| compound | system | method | remark | reaction energy of the ligand's uptake [eV] |
|---|---|---|---|---|
| F-covered monoclinic HfO2(-111), 18.3 F atoms/nm² | reaction Hf(acac)2* + F* + Sn(acac)2(g) → Hf(acac)3* + SnF(acac)(g) at a top Hf atom (originally bonded to already come out onto the surface, 6.3 Å from its site, and has 6 F), in a rebuilt form of the surface, 1.31 nm² cell | rev-vdW-DF2//r2SCAN+rVV10 | not checked against measurements; crowded by its periodic images; the surface has many rebuilt forms, and lower ones may exist; the surface is metastable, as it has a lower form | -0.24 |
| amorphous HfO2 film surface carrying 6.7 fluorine atoms per nm² | reaction Hf* + F* + C2H6(g) → Hf(C2H5)* + HF(g) at a top Hf atom (originally bonded to 5 F and 1 O), 1.19 nm² cell | ωB97M-V//r2SCAN+rVV10 | not checked against measurements; one patch of a glass that a learned potential made; the surface is metastable, as it has a lower form | 2.30 |
| amorphous-state AlF3 | reaction Al(acac)* + F* + Sn(acac)2(g) → Al(acac)2* + SnF(acac)(g) at a top Al atom (originally bonded to 5 F), 1.39 nm² cell | r2SCAN+rVV10 | not checked against measurements; crowded by its periodic images; one site of one small amorphous model | -0.81 |
| amorphous Al2O3 with 7.2 F per nm² | reaction Al(acac)* + F* + Hacac(g) → Al(acac)2* + HF(g) at a top Al atom (originally bonded to 2 O and 2 F), 1.11 nm² cell | RPBE//r2SCAN+rVV10 | not checked against measurements; crowded by its periodic images; one patch of a glass that a learned potential made; the surface is metastable, as it has a lower form | 1.34 |
| bare rutile SnO2(110) | reaction Sn* + Hhfac(g) → Sn(hfac)* + H* (on O) at a top Sn atom (originally bonded to 5 O), 1.29 nm² cell | ωB97M-V//r2SCAN+rVV10 | not checked against measurements; sensitive to the slab's thickness | -3.42 |
| clean In2O3(111) slab with the bixbyite structure | reaction InCl3(PMe3)* + PMe3(g) → InCl3(PMe3)2* at a top In atom (originally bonded to 5 O), 1.78 nm² cell | r2SCAN+rVV10 | not checked against measurements; a state may be metastable | -1.12 |
| bare anatase TiO2(101) | reaction Ti(Me2amd)2* + H(Me2amd)(g) → Ti(Me2amd)3* + H* (on O) (Me2amd = N,N'-dimethylacetamidinate) at a top Ti atom (originally bonded to 5 O), 1.55 nm² cell | HSE06-D3(BJ)//r2SCAN+rVV10 | not checked against measurements; a state may be metastable | -0.13 |
| clean w-ZnO(10-10) | reaction ZnCl2* + NH3(g) → ZnCl2(NH3)* at a top Zn atom (originally bonded to 3 O), 1.34 nm² cell | ωB97M-V//r2SCAN+rVV10 | not checked against measurements; a state may be metastable | -1.10 |
| ZnF2 (110) surface | reaction Zn* + TMEDA(g) → Zn(TMEDA)* (TMEDA = tetramethylethylenediamine) at a top Zn atom (originally bonded to 5 F), 1.65 nm² cell | rev-vdW-DF2//r2SCAN+rVV10 | not checked against measurements | -2.30 |
| LaF3 (0001) surface | reaction LaCl2* + F* + SiCl4(g) → LaCl3* + SiFCl3(g) at a top La atom (originally bonded to 9 F), 1.33 nm² cell | ωB97M-V//r2SCAN+rVV10 | not checked against measurements | -0.70 |
| InF3(01-12) | reaction InI* + F* + HI(g) → InI2* + HF(g) at a top In atom (originally bonded to 6 F), 1.17 nm² cell | HSE06-D3(BJ)//r2SCAN+rVV10 | not checked against measurements; a state may be metastable | -0.21 |
| MgF2(110) | reaction MgH* + F* + SiH4(g) → MgH2* + SiH3F(g) at a top Mg atom (originally bonded to 5 F), 1.58 nm² cell | rev-vdW-DF2//r2SCAN+rVV10 | not checked against measurements; a state may be metastable | 1.38 |
| pristine monoclinic ZrO2(-111) | reaction Zr* + iPrOH(g) → Zr(OiPr)* + H* (on O) at a top Zr atom (originally bonded to 6 O), 1.33 nm² cell | r2SCAN+rVV10 | not checked against measurements | -1.89 |
| (100) surface of β-ZrF4 | reaction Zr* + CO(g) → Zr(CO)* at a top Zr atom (originally bonded to 6 F), 1.54 nm² cell | RPBE//r2SCAN+rVV10 | not checked against measurements | 0.14 |
| GaF3(01-12) with a single GaF3 unit added | reaction Ga(CH3)* + F* + Al(CH3)3(g) → Ga(CH3)2* + AlF(CH3)2(g) at the added Ga atom (originally bonded to 6 F), 2.01 nm² cell | RPBE//r2SCAN+rVV10 | not checked against measurements; a state may be metastable | -1.36 |
| β-ZrF4(100) with one added ZrF4 unit | reaction Zr(py)* + pyridine(g) → Zr(py)2* (py = pyridine) at the added Zr atom (originally bonded to 6 F), 1.54 nm² cell | rev-vdW-DF2//r2SCAN+rVV10 | not checked against measurements; a state may be metastable; crowded by its periodic images | -1.19 |
| SnF4 (001) surface | reaction Sn* + F* + Ga(NMe2)3(g) → Sn(NMe2)* + GaF(NMe2)2(g) at a top Sn atom (originally bonded to 6 F), 1.65 nm² cell | HSE06-D3(BJ)//r2SCAN+rVV10 | not checked against measurements | -0.74 |
| amorphous AlOF | reaction Al* + F* + H(Me2amd)(g) → Al(Me2amd)* + HF(g) (Me2amd = N,N'-dimethylacetamidinate) at a top Al atom (originally bonded to 4 F and 2 O), in a rebuilt form of the surface, 1.39 nm² cell | rev-vdW-DF2//r2SCAN+rVV10 | not checked against measurements; one site of one small amorphous model | -0.35 |
| CoCl2 (10-14) surface | reaction Co* + Cl* + H(Me2amd)(g) → Co(Me2amd)* + HCl(g) (Me2amd = N,N'-dimethylacetamidinate) at a top Co atom (originally bonded to 5 Cl), 1.49 nm² cell | r2SCAN+rVV10 | not checked against measurements; another spin state is close in energy | 0.17 |
| fluorinated bixbyite Y2O3(111) with 3.1 F/nm² | reaction YCl2* + F* + HCl(g) → YCl3* + HF(g) at a top Y atom (originally bonded to 3 O and 3 F), 1.94 nm² cell | HSE06-D3(BJ)//r2SCAN+rVV10 | not checked against measurements; a state may be metastable | -0.07 |
| bare MnO(100) | reaction Mn(acac)* + Hacac(g) → Mn(acac)2* + H* (on O) at a top Mn atom (originally bonded to 5 O), 1.35 nm² cell | rev-vdW-DF2//r2SCAN+rVV10 | not checked against measurements; a state may be metastable; a structure isn't fully relaxed | -1.38 |
| amorphous-state HfF4 | reaction Hf* + F* + CH4(g) → Hf(CH3)* + HF(g) at a top Hf atom (originally bonded to 6 F), 1.39 nm² cell | RPBE//r2SCAN+rVV10 | not checked against measurements; one site of one small amorphous model | 2.40 |
| clean β-Ga2O3(010) | reaction GaCl3(PMe3)* + PMe3(g) → GaCl3(PMe3)2* at a top Ga atom (originally bonded to 3 O), 1.37 nm² cell | RPBE//r2SCAN+rVV10 | not checked against measurements; a state may be metastable; the surface is metastable, as it has a lower form | 0.86 |
| CuI (110) surface | reaction Cu* + pyridine(g) → Cu(py)* (py = pyridine) at a top Cu atom (originally bonded to 3 I), 1.52 nm² cell | RPBE//r2SCAN+rVV10 | not checked against measurements; includes a rearrangement of the surface | -0.19 |
| MgCl2 (10-14) surface | reaction Mg(NMe3)* + NMe3(g) → Mg(NMe3)2* at a top Mg atom (originally bonded to 5 Cl), 1.56 nm² cell | RPBE//r2SCAN+rVV10 | not checked against measurements; a state may be metastable | 0.69 |
| a-SiO2 with free OH at 1.4 per nm² | reaction Si* + Hdmae(g) → Si(dmae)* + H* (on O) (dmae = 2-dimethylaminoethoxide) at a top Si atom (originally bonded to 4 O), 1.45 nm² cell | ωB97M-V//r2SCAN+rVV10 | not checked against measurements; one patch of a glass that a learned potential made; the site is in a strained three-membered ring; the surface is metastable, as it has a lower form | -3.11 |
| ScF3(100) surface at its five-coordinated site | reaction Sc* + F* + C2H6(g) → Sc(C2H5)* + HF(g) at a top Sc atom (originally bonded to 5 F), 1.62 nm² cell | RPBE//r2SCAN+rVV10 | not checked against measurements | 3.29 |